[r2SCAN] 3C-silicon carbide, substitutional zinc impurity at the silicon site, charge state -2: Zn self-force constant (same in all directions) = 13.1 eV/Å²
[PBEsol] wurtzite AlN with Be on 12.5% of the cation sites and compensating vacancies on 4.17% of the N sites, stress-free, one quasi-random Al42Be6N46 cell: stiffened longitudinal acoustic velocity along c = 10.56 km/s
[LAK on r2SCAN geometries] a-InGaZnO4 (low density, 5.24 g/cc), Zn atom (bonded to 3 O and 1 H; to 4 O without the defect; 1.75 Å from the defect) at interstitial H (charge -1; as H on metal; nearest metals Zn at 1.7 Å, Zn at 1.8 Å, Zn at 2.9 Å, In at 3.0 Å and Ga at 3.6 Å) (remark: such values missed their lab check; a learned potential made the glass; usually not the lowest form at this charge; includes a lasting rearrangement of the glass): C_Q(⁶⁷Zn) = 21.1 MHz
[HSE06] bixbyite indium sesquioxide (Ia-3), complex of interstitial oxygen and a substitutional silicon impurity at the indium site, charge +2, spin 1/2, on the In site with 6 O at a mean 2.19 Å, about C1 symmetry, nucleus: In with 6 O at 2.11 to 2.21 Å, 4.47 Å from the atom with the most spin (remark: the isotropic part lacks core polarization): Fermi contact hyperfine parameter a of ¹¹⁵In = -19.6 MHz, ¹¹⁵In dipolar hyperfine coupling T (A∥ = A_iso + 2T) = 1.53 MHz
[dielectric-dependent range-separated hybrid r2SCAN] Cl on As's site in free-standing monolayer arsenene (buckled honeycomb) (remark: the same atoms are lower as another defect; such values missed their lab check): (1−/0) level relative to the valence band maximum = 2.17 eV, (1−/0) level's depth below the conduction band minimum = 0.92 eV, vacuum-aligned ε(0/-1) = -4.13 eV
[optB86b-vdW] parallel-stacked bilayer H-MoTe2 (AbA BcB), anion sites in capitals, lowest plane first, at a biaxial strain of -4% (remark: not checked against measurements): VBM relative to the vacuum level above = -4.706 eV, conduction band edge with respect to the vacuum level above the slab = -4.038 eV
[r2SCAN+rVV10] tetragonal (P42/nmc) ZrO2 with Lu on 12.5% of the cation sites and compensating vacancies on 3.12% of the O sites, stress-free, one quasi-random Zr28Lu4O62 cell (remark: not checked against measurements): shortest axis of the pseudocubic unit cell = 5.105 Å, intermediate-length cell edge in the pseudocubic setting = 5.111 Å, longest pseudocubic lattice parameter = 5.151 Å
[B3LYP-D4/C-PCM with no outer waters] [CrCl(H2O)4]⁺(aq), square pyramidal, quintet: d(O–H) of the most positively charged hydrogen = 0.972 Å, ZPVE = 258.1 kJ mol⁻¹, coordination number of Cr = 5